Computed values

PtRh3Te8 in No. 12 by r²SCAN+rVV10 -> DOS at EF 0.42 per eV per atom
MnCo2InC in P4/mmm by r2SCAN -> DOS at EF 0.38 per eV per atom
Y5Cu2Te2 in No. 64 by r²SCAN+rVV10 -> DOS at EF 0.67 per eV per atom
Sr2CuFeO6 in No. 123 by r²SCAN+U -> DOS at EF 0.39 per eV per atom
Y3AuGa12 in No. 123 by r2SCAN -> DOS at EF 0.33 per eV per atom
NiPd8Al2 in Immm by r2SCAN -> DOS at EF 0.52 per eV per atom
Mg2ZrPt3 in No. 123 by r2SCAN -> DOS at EF 0.35 per eV per atom
La2Ni in C2/m by r2SCAN -> DOS at EF 0.91 per eV per atom